DFT results

At the r²SCAN ΔSCF on r²SCAN+rVV10 geometries level, a C atom (bonded to O and Co, and to 3 Ir of the surface) of intact adsorbed Co(CO)3(NO) on Ir(111), with a quarter layer of O in fcc hollows (2×2) (coverage 0.98 per nm²) (remark: its lab check passed, but had no case like this; partly dissociated, with a bond stretched by over 18%; at best metastable, as a reacted form is lower) shows a C 1s BE (vs. E_F, one-point calibration to experiment) of 285.19 eV.
According to r2SCAN meta-GGA, crystalline GaAs (F-43m) containing 6.25 Hf_Ga impurities per hundred Ga sites (1.4×10²¹ cm⁻³) (periodic dopants in the neutral charge state, lattice vectors of the r2SCAN-relaxed undoped host, spin-orbit effects omitted) (remark: not checked against measurements) has a mean energy of the lowest Hf d resonance in the majority spin channel of the conduction band relative to the VBM of 1.54 eV, a lower edge of the lowest majority-spin Hf d band in the conduction band relative to the VBM of 1.26 eV, a top of the lowest hafnium d level, majority spin, in the conduction band, above the valence band edge of 1.74 eV, an occupancy of the lowest majority-spin Hf d level in the conduction band of 48 % and a localization on Hf of the lowest majority-spin Hf d level in the CB of 60 %.
At the optB88-vdW//rev-vdW-DF2 level, the reaction W((CH3)3CN)2(N(CH3)2)2(g) + 6 (CH3)3CNH2(g) → W(s) + 12 CH3CH2CH3(g) + 5 N2(g) (remark: this method missed its lab check, putting depositions too far uphill) shows a reaction energy from total electronic energies of -1.51 eV, a free energy of reaction, ΔG_r, at 200 °C and a partial pressure of 1 bar for each gas of -9.70 eV, a free energy of reaction, ΔG_r, at 300 °C and a partial pressure of 1 bar for each gas of -11.23 eV and a free energy of reaction, ΔG_r, at 400 °C and a partial pressure of 1 bar for each gas of -12.74 eV.
According to r2SCAN meta-GGA, an O atom (bonded to 2 In and 1 Ga; to 1 In, 1 Ga and 1 Zn without the defect; 2.50 Å from the defect) at an O vacancy holding two H (charge 0; as two H on metals; the missing O was bonded to 4 In; nearest metals In at 2.1 Å, In at 2.2 Å, In at 2.4 Å, In at 2.6 Å and In at 3.8 Å) in amorphous In-Ga-Zn oxide (In:Ga:Zn = 3:1:1) (remark: not checked against measurements; a learned potential made the glass; the structure isn't a minimum in HSE06; with the core hole its sign may differ) has an initial-state chemical shift of the O 1s binding energy from its mean in the defect-free film of -0.01 eV and an initial-state ΔBE(O 1s) vs. the same atom without the defect of 0.26 eV.
According to HSE06 hybrid DFT, a Si vacancy near the Si3N4/Si(001) interface (2.5 Å deep on the Si side of interface 1, 4 Si bonds at the site) (remark: one site in one model; the carrier is trapped on other atoms nearby; its rebonding leaves an atom further out short of a bond; this method missed its lab check) has an a_iso (29Si, atom with the most spin, q = +1) of -222.4 MHz.
According to HISS, a vacant In site close to the coherent, pseudomorphic In0.5Ga0.5As/InP(001) interface (In0.5Ga0.5As side of interface 1, depth 2.2 Å, 4 As first neighbours) (remark: one site in one model; shallow levels aren't counted; a nearby site is lower; a lower state of another sort isn't counted; the defect moves or rebonds away from this site) has a charge state with minimum formation energy at the In0.5Ga0.5As VBM of 3 e and a lowest-energy charge state with the Fermi level at the In0.5Ga0.5As CBM of -3 e.
At the HSE06 + one-dimensional multiphonon theory level, a cadmium atom occupying a tin lattice site (CdSn) in rutile tin dioxide (net magnetization 1 μB (q = -1), 0 μB (q = -2)) (remark: from an extrapolated curve; other routes probably dominate; depends on where the coupling is taken; such values missed their lab check badly, and real capture can be far faster) shows a direct nonradiative multiphonon hole capture cross section at T = 300 K, initial charge state -2 of 4.6e-21 cm², a direct nonradiative multiphonon hole capture cross section at T = 150 K, initial charge state -2 of 5.3e-21 cm², a direct nonradiative multiphonon hole capture cross section at T = 450 K, initial charge state -2 of 6.1e-21 cm², a nonradiative hole capture coefficient at 300 K, direct multiphonon emission, for a centre initially in charge state -2 of 4.6e-14 cm³/s and a thermal activation energy of σ_p near 300 K, hole capture by the defect in charge state -2 of 0.01 eV.
According to r2SCAN meta-GGA, an O atom (bonded to 3 Ga; 2.86 Å from the defect) at an O vacancy holding one H (charge +1; as H on metal; the missing O was bonded to 2 In and 1 Ga; nearest metals Ga at 1.7 Å, In at 2.1 Å, In at 2.3 Å, Ga at 3.4 Å and Ga at 3.5 Å) in amorphous oxide of In and Ga in the atomic ratio 1:2 (remark: not checked against measurements; a learned potential made the glass; without the cell's charged background, about 0.2 eV higher per unit of positive charge; with the core hole its sign may differ) has an initial-state chemical shift of the O 1s binding energy from its mean in the defect-free film of 0.86 eV and an initial-state ΔBE(O 1s) vs. the same atom without the defect of 0.21 eV.
At the r²SCAN+rVV10 level, a surface Cu atom (bonded to 9 Cu, and to S of the adsorbate; 0.1 Å above the adsorbate-free surface's top heavy atom; one of 2 alike) beside intact adsorbed Et2S on pristine copper (111) substrate (surface coverage 1.14 nm⁻²) shows a minimum Cu–Cu bond length of 2.49 Å, an upper end of the Cu–Cu bond-length range of 2.61 Å and a r(Cu_surf–S_ads) of 2.29 Å.
At the HSE06 (partly with r²SCAN force constants) + T-matrix and Boltzmann transport level, an interstitial zinc atom (Zn_i) in cubic MgO (magnesium oxide) (space group Fm-3m, No. 225) (uncharged defects, concentration 1×10^20 cm^-3) (remark: the same calculation in r2SCAN missed its lab check) shows a lattice contribution to the thermal conductivity at 200 K of 39.8 W/(m K), a lattice contribution to the thermal conductivity at 400 K of 24.4 W/(m K) and a lattice contribution to the thermal conductivity at 600 K of 17.4 W/(m K).
According to HSE06-D3(BJ)//r²SCAN+rVV10, the etch step *OH + *OH → *O + H2O(g) (H2O forming from OH and a neighbouring OH; once the site has reacted with 2 HF) on monoclinic ZrO2 (001) surface without adsorbates (1.07 nm² surface cell) (remark: not checked against measurements; other bonds change too; the initial surface may have a lower form; the surface is metastable, as it has a lower form) has a reaction energy (to the separated products, at the best site found) of 1.98 eV.
At the HSE06 ΔSCF on r²SCAN geometries level, a metal with a share of the trapped electrons at an O vacancy (charge 0) in a-In–Ga–Zn–O with cation ratio In:Ga:Zn = 1:3:2 (remark: not checked against measurements; a learned potential made the glass; some sites include a lasting rearrangement of the glass) shows a Ga 2p XPS binding-energy shift from the element's average in the defect-free film (mean over 35 Ga-occupied sites) of -0.34 eV, a lowest Ga 2p chemical shift from the mean gallium binding energy in the defect-free film (35 sites where the atom is gallium) of -0.83 eV, a Ga 2p core-level binding energy shift relative to the Ga average in the defect-free film (maximum over 35 sites where the atom is Ga) of 0.28 eV, a 1σ of the Ga 2p CLS (N = 35 sites with Ga as that atom) of 0.27 eV, an average Ga 2p binding energy shift of the 32 Ga atoms coordinated by 3 O, with respect to the Ga average in the defect-free film of -0.35 eV and an average Ga 2p binding energy shift of the 3 Ga atoms coordinated by 4 O, with respect to the Ga average in the defect-free film of -0.23 eV.
According to LAK on r²SCAN geometries, an O atom (bonded to 3 In and 1 Ga; 2.78 Å from the defect) at an O vacancy with one H 2.1 Å away (charge -1; as H on metal; the missing O was bonded to 2 In and 1 Ga; the metals nearest to the vacant site are Ga at 1.6 Å, In at 2.0 Å, In at 2.2 Å, In at 3.7 Å and Ga at 3.7 Å) in amorphous oxide of In and Ga in the atomic ratio 1:1 (remark: such values missed their lab check; a learned potential made the glass; it may ionize in a larger cell; metals trap two of the electrons, and in HSE06 such forms are almost never as stable as charge +1; the sign means little, as η is near 1) has a C_Q (e²qQ/h) of ¹⁷O of -2.50 MHz.
At the RPBE//r²SCAN+rVV10 level, the reaction 1/2 H2(g) → H(surface) on initially bare 4H-SiC(11-20) after adsorption of 3.7 H per nm² (1.07 nm² surface cell) (remark: r2SCAN+rVV10 missed its lab check on metals) shows an average reaction energy from zero to this coverage of -1.10 eV and a mean energy change of the reaction on going from 1.9 nm⁻² to this coverage of -1.11 eV.
At the DFT-LDA level, layered hexagonal (held flat) GaN with Ca on 8.33% of the cation sites and Hf on 8.33% of the cation sites (clamped to the wurtzite phase's (0001) plane at +2% biaxial strain, one quasi-random Ga40Ca4Hf4N48 cell) (remark: not checked against measurements) shows a ΔE vs. wurtzite film of 335.6 meV per formula unit.
According to ωB97X-D3(BJ), the reactant complex of the gas-phase insertion Mo((CH3)3CN)2Cl2 + SiF2 → Mo((CH3)3CN)2(SiClF2)Cl (singlet state) has a Mo–Cl distance (bond broken in the reaction) of 2.43 Å, a Mo–Cl Mayer BO (bond cleaved in the reaction) of 0.69, a Mo–Si distance (bond formed in the reaction) of 3.39 Å, a Mayer bond order (MBO) of the Mo–Si bond created during the reaction of 0.06, a Si–Cl distance (bond formed in the reaction) of 2.47 Å and a Mayer bond order (MBO) of the Si–Cl bond created during the reaction of 0.48.